Calculated properties

the reaction PFO* → PO* + F* on Ru(0001) was studied in harmonic transition-state theory on optB88-vdW//rev-vdW-DF2 (remark: the same calculation in rev-vdW-DF2 missed its lab check on barriers), where its log10 of the forward rate constant in s⁻¹ (200 °C) equals 4.9, its log10 of the forward rate constant in s⁻¹ (300 °C) equals 6.4, its log10 of the forward rate constant in s⁻¹ (400 °C) equals 7.5 and its log10 of the backward rate constant in s⁻¹ (300 °C, per site at unit coverages) equals 6.9.
Within harmonic transition-state theory on optB88-vdW//rev-vdW-DF2, the reaction CCHCHCHCCCH2CO* → CH2CCCHCHCHC* + CO* on Rh(211) (remark: the same calculation in rev-vdW-DF2 missed its lab check on barriers) is found to have a log10 of the forward rate constant in s⁻¹ (200 °C) of 10.4, a log10 of the forward rate constant in s⁻¹ (300 °C) of 11.0, a log10 of the forward rate constant in s⁻¹ (400 °C) of 11.4 and a log10 of the backward rate constant in s⁻¹ (300 °C, per site at unit coverages) of 1.4.
cleavage of hydrogen from surface-bound CH3C(CH3)NCCH2, with CH3C(CH2)NCCH2 and H both staying adsorbed, on CoSi2(111) terminated by silicon was studied in harmonic transition-state theory on rev-vdW-DF2 (remark: this method missed its lab check on barriers), where its log10 of the forward rate constant in s⁻¹ (200 °C) equals 5.1, its log10 of the forward rate constant in s⁻¹ (300 °C) equals 6.3, its log10 of the forward rate constant in s⁻¹ (400 °C) equals 7.2 and its log10 of the backward rate constant in s⁻¹ (300 °C, per site at unit coverages) equals 7.0.
Within harmonic transition-state theory on rev-vdW-DF2, the dissociation of adsorbed MoO2Cl2 into adsorbed MoOCl2 and O on H-precovered Mo(110) (10.7 H atoms per nm²) (slab area 1.12 × 10⁻¹⁴ cm² per cell) (remark: this method missed its lab check on clean surfaces' barriers; the layer rearranges into a higher form than its reference, and a lower one may exist; it may split as it lands; may be too fast, as any rise to the separated fragments isn't counted) is found to have a log10 of the forward rate constant in s⁻¹ (200 °C) of 10.5, a log10 of the forward rate constant in s⁻¹ (300 °C) of 11.0 and a log10 of the forward rate constant in s⁻¹ (400 °C) of 11.4.
Within harmonic transition-state theory on rev-vdW-DF2, the conversion of one adsorbed N2H4 to 2 adsorbed NH2 species on the iridium (111) surface precovered by NH at an areal density of 7.8 per nm² (slab area 1.03 × 10⁻¹⁴ cm² per cell) (remark: this method missed its lab check on clean surfaces' barriers; the layer rearranges into a higher form than its reference, and a lower one may exist; the barrier may be too high, as the path starts above the reactants' lowest state) is found to have a log10 of the forward rate constant in s⁻¹ (200 °C) of 7.1, a log10 of the forward rate constant in s⁻¹ (300 °C) of 8.0 and a log10 of the forward rate constant in s⁻¹ (400 °C) of 8.6.
Within harmonic transition-state theory on r2SCAN+rVV10//rev-vdW-DF2, the reaction HCN* → CH* + N* on W(110) (remark: the same calculation in rev-vdW-DF2 missed its lab check on barriers) is found to have a log10 of the forward rate constant in s⁻¹ (200 °C) of 2.6, a log10 of the forward rate constant in s⁻¹ (300 °C) of 4.5, a log10 of the forward rate constant in s⁻¹ (400 °C) of 5.8, a log10 of the backward rate constant in s⁻¹ (300 °C, per site at unit coverages) of -4.4 and a log10 of the reaction probability per collision from the gas (300 °C) of 0.0.
the reaction Ni(CH2CHCH)(Cp)* → Ni(Cp)* + CH2CHCH* on Ni/Si-terminated NiSi(111) was studied in harmonic transition-state theory on RPBE//rev-vdW-DF2, where its log10 of the forward rate constant in s⁻¹ (200 °C) equals 9.9, its log10 of the forward rate constant in s⁻¹ (300 °C) equals 10.4, its log10 of the forward rate constant in s⁻¹ (400 °C) equals 10.8 and its log10 of the backward rate constant in s⁻¹ (300 °C, per site at unit coverages) equals 2.1.
Within harmonic transition-state theory on r2SCAN+rVV10//rev-vdW-DF2, Al–Br bond cleavage (Al(N(CH3)2)3Br* → Al(N(CH3)2)3* + Br*) on the Al termination of γ-TiAl(110) (remark: the same calculation in rev-vdW-DF2 missed its lab check on barriers; the slab's lower magnetic state isn't used) is found to have a log10 of the forward rate constant in s⁻¹ (200 °C) of 3.6, a log10 of the forward rate constant in s⁻¹ (300 °C) of 5.4, a log10 of the forward rate constant in s⁻¹ (400 °C) of 6.7 and a log10 of the backward rate constant in s⁻¹ (300 °C, per site at unit coverages) of 3.8.
Within harmonic transition-state theory on rev-vdW-DF2, the reaction SiF2CH3* → SiFCH3* + F* on Si-terminated tetragonal MoSi2(112) (remark: this method missed its lab check on barriers; no saddle was found on the path) is found to have a log10 of the forward rate constant in s⁻¹ (200 °C) of 9.0, a log10 of the forward rate constant in s⁻¹ (300 °C) of 9.6, a log10 of the forward rate constant in s⁻¹ (400 °C) of 10.1 and a log10 of the backward rate constant in s⁻¹ (300 °C, per site at unit coverages) of 9.0.
bond scission in N(CH3)2* yielding CH3NCH2* + H* on TiSi2(111) (Strukturbericht C54, Si-terminated, 8.8 preadsorbed Si* per nm²) (slab area 1.36 × 10⁻¹⁴ cm² per cell) was studied in harmonic transition-state theory on rev-vdW-DF2 (remark: this method missed its lab check on clean surfaces' barriers), where its log10 of the forward rate constant in s⁻¹ (200 °C) equals -1.5, its log10 of the forward rate constant in s⁻¹ (300 °C) equals 0.9, its log10 of the forward rate constant in s⁻¹ (400 °C) equals 2.6 and its log10 of the backward rate constant in s⁻¹ (300 °C, per site at unit coverages) equals 5.1.
Within harmonic transition-state theory on r2SCAN+rVV10//rev-vdW-DF2, the reaction SiHF* → SiF* + H* on Co/Si-terminated CoSi(100) (remark: the same calculation in rev-vdW-DF2 missed its lab check on barriers; the slab's lower magnetic state isn't used) is found to have a log10 of the forward rate constant in s⁻¹ (200 °C) of 10.4, a log10 of the forward rate constant in s⁻¹ (300 °C) of 11.0, a log10 of the forward rate constant in s⁻¹ (400 °C) of 11.3 and a log10 of the backward rate constant in s⁻¹ (300 °C, per site at unit coverages) of 13.1.
AlH3Cl(a) → AlH2Cl(a) + H(a) on the Cu(111) facet was studied in harmonic transition-state theory on RPBE//rev-vdW-DF2, where its log10 of the forward rate constant in s⁻¹ (200 °C) equals 12.1, its log10 of the forward rate constant in s⁻¹ (300 °C) equals 12.2, its log10 of the forward rate constant in s⁻¹ (400 °C) equals 12.3 and its log10 of the backward rate constant in s⁻¹ (300 °C, per site at unit coverages) equals 11.6.
the reaction Ni(dmap)* → Ni(CH3N(CH2)CH2CH(CH3)O)* + H* on Ni(111) (dmap: 1-dimethylamino-2-propoxide) was studied in harmonic transition-state theory on r2SCAN+rVV10//rev-vdW-DF2 (remark: the same calculation in rev-vdW-DF2 missed its lab check on barriers), where its log10 of the forward rate constant in s⁻¹ (200 °C) equals 0.8, its log10 of the forward rate constant in s⁻¹ (300 °C) equals 2.8, its log10 of the forward rate constant in s⁻¹ (400 °C) equals 4.3 and its log10 of the backward rate constant in s⁻¹ (300 °C, per site at unit coverages) equals 2.8.
Within harmonic transition-state theory on optB88-vdW//rev-vdW-DF2, surface decomposition of CCCHCCF* to CCCHCC* + F* on the Al termination of θ-CuAl2(001) (remark: the same calculation in rev-vdW-DF2 missed its lab check on barriers) is found to have a log10 of the forward rate constant in s⁻¹ (200 °C) of 8.8, a log10 of the forward rate constant in s⁻¹ (300 °C) of 9.6, a log10 of the forward rate constant in s⁻¹ (400 °C) of 10.1 and a log10 of the backward rate constant in s⁻¹ (300 °C, per site at unit coverages) of -4.6.
Within harmonic transition-state theory on rev-vdW-DF2, CH3NH2(a) → CH2NH2(a) + H(a) on IrAl(110)-Al/Ir (remark: this method missed its lab check on barriers) is found to have a log10 of the forward rate constant in s⁻¹ (200 °C) of 4.6, a log10 of the forward rate constant in s⁻¹ (300 °C) of 5.9, a log10 of the forward rate constant in s⁻¹ (400 °C) of 6.9, a log10 of the backward rate constant in s⁻¹ (300 °C, per site at unit coverages) of 3.3 and a log10 of the reaction probability per collision from the gas (300 °C) of -1.7.